First-principles data

Within harmonic transition-state theory on RPBE//rev-vdW-DF2, Ta(NH3)I(ads) → Ta(NH2)I(ads) + H(ads) on ε-TaN(10-11) (N termination) (remark: the barrier may be too low, as DFT didn't follow the whole path) is found to have a log10 of the forward rate constant in s⁻¹ at 200 °C of 6.1, a log10 of the forward rate constant in s⁻¹ at 300 °C of 7.2, a log10 of the forward rate constant in s⁻¹ at 400 °C of 8.0 and a log10 of the reverse rate coefficient in s⁻¹ per surface site at 300 °C, for unit coverages of the reacting species of -4.6.
Within ωB97M-V without VV10//ωB97X-D3(BJ), gaseous PCl3 (name: phosphorus trichloride) is found to have a net dipole moment of 0.58 D and an isotropic static electronic polarizability of 10.3 Å³.
a slab model of the tetragonal Hf0.5Zr0.5O2 (101) surface (P42/nmc, free-standing, 6 cation layers) (indexed on a 3.6 × 3.6 × 5.2 Å cell, Hf and Zr in alternate planes, bare, doped with 1 Si for Hf per 45 Å² cell, dopants in the second cation layer) was studied in r²SCAN on r²SCAN+rVV10 geometries (remark: not checked against measurements), where its Si substitution energy referenced to α-cristobalite (taken up) and monoclinic HfO2 (given off) equals 0.734 eV per Si and its doping-induced shift of the dopant-side vacuum level relative to the far-side vacuum level equals 0.18 eV.
Within harmonic transition-state theory on RPBE//rev-vdW-DF2, formation of cyclo[CH2CH2CH2CH2CH2CH]* and H* from cyclo[CH2CH2CH2CH2CH2CH2]* on the Co(0001) facet (remark: the reactant is unbound in this method, so this means little) is found to have a log10 of the forward rate constant in s⁻¹ at 200 °C of 1.0, a log10 of the forward rate constant in s⁻¹ at 300 °C of 3.0 and a log10 of the forward rate constant in s⁻¹ at 400 °C of 4.4.
t-ZrO2:Lu (P42/nmc) with 18.8% Lu on the cation sublattice and 4.69% charge-compensating V_O on the O sublattice (zero pressure, one Zr26Lu6O61 SQS) was studied in r²SCAN+rVV10 (remark: nearer to cubic than to tetragonal), where its Bader charge of Lu (average) equals 2.23 e, its Bader charge of Zr (average) equals 2.69 e and its Bader charge of O (average) equals -1.37 e.
Within B2GP-PLYP-D3(BJ)//ωB97X-D3(BJ), the gas-phase dissociative ionization e⁻ + GeCl3(OPh) → GeCl2(OPh)⁺ + Cl + 2 e⁻ (remark: not checked against measurements) is found to have a thermodynamic threshold (T = 0 K) of 11.77 eV.
The reaction Cl* + aniline → NHPh* + HCl on β-Si3N4(0001) with 6.0 Cl and 6.0 NH per nm² (1.50 nm² cell) was studied in rev-vdW-DF2//r²SCAN+rVV10 (remark: r2SCAN+rVV10 missed its lab check on barriers), where its activation barrier relative to the adsorbed state equals 1.65 eV and its transition-state energy relative to the separated reactants equals 1.29 eV.
An O atom (bonded to 2 In and 2 Zn at 1.96 to 2.18 Å) in amorphous In-Zn oxide (In:Zn = 1:3) (defect-free, quenched sample 4) was studied in r²SCAN (remark: such values missed their lab check; a learned potential made the glass), where its ¹⁷O NMR quadrupolar coupling parameter C_Q equals -2.91 MHz and its electric field gradient asymmetry parameter equals 0.83.
Within scalar-relativistic Hartree-Fock, an isolated pair of neutral Tc and In atoms (lowest electronic state found, spin-unrestricted) (remark: unlike r2SCAN's) is found to have a net number of unpaired electrons at 0.8 Å of 2, a net number of unpaired electrons at 0.9 Å of 2, a net number of unpaired electrons at 1 Å of 2, a net number of unpaired electrons at 1.1 Å of 2, a net number of unpaired electrons at 1.4 Å of 2 and a net number of unpaired electrons at 1.5 Å of 4.
The reaction Si-C + H2 → Si-H + H-C of one molecule with one Si-C bond in amorphous SiBCN with 8% H (modelled as Si28B24N54C8H10) (at one 1.96 Å bond picked as typical, with the attacked Si bonded to 3 N and 1 C, and the leaving C to 1 B and 3 Si at angles of 80°, 108° and 134° to the bond, in the product) was studied in r²SCAN+rVV10 (remark: the glass is a bond-switching model; other bonds change too), where its d(Si–C) between the attacked and leaving atoms equals 3.12 Å, its Si···H separation of the attacked centre and the guest molecule's attacking atom equals 1.46 Å, its distance between the attacking H of the molecule and the transferred H equals 1.35 Å and its distance between the leaving C and the transferred H equals 1.10 Å.
gaseous BCl2(OSiMe3) (name: dichloro(trimethylsiloxy)borane) was studied in ωB97M-V//ωB97X-D3(BJ), where its contribution of carbon 2p atomic orbitals to the molecular orbital that loses an electron on vertical ionization equals 51 %, its contribution of oxygen 2p atomic orbitals to the molecular orbital that loses an electron on vertical ionization equals 18 %, its contribution of silicon 3p atomic orbitals to the molecular orbital that loses an electron on vertical ionization equals 10 %, its contribution of chlorine 3p atomic orbitals to the molecular orbital that loses an electron on vertical ionization equals 10 %, its contribution of hydrogen 1s atomic orbitals to the molecular orbital that loses an electron on vertical ionization equals 6 % and its root-mean-square radius of the orbital emptied on vertical ionisation equals 2.2 Å.
Antisite Zn on the In sublattice (Zn_In) in ZnGaInO4 (No. 10) (Ga and Zn ordered in rows, charge +1, spin 1, on the In site with 6 O at a mean 2.19 Å, about Cs symmetry, nucleus: O with 2 Zn at 2.06 to 2.09 Å and 2 In at 2.19 to 2.24 Å, with the most spin, mean of 2 alike) was studied in DD-PBE0 on HSE06 geometries, where its isotropic hyperfine interaction with the oxygen-17 nucleus equals -13.8 MHz, its anisotropic part b of the ¹⁷O hyperfine interaction (A∥ = a_iso + 2b) equals -36.6 MHz, its oxygen-17 quadrupole coupling constant (QCC) equals -8.97 MHz and its site spin magnetisation (Voronoi-cell integration) equals 0.466 electrons.